intermetallic Pd2CuIn4 in R-3m, neutral V_{In} (6-fold site), 28 atoms/cell by LDA -> mean density of states in a window of roughly ±0.4 eV centred on E_F 0.445 states/eV per atom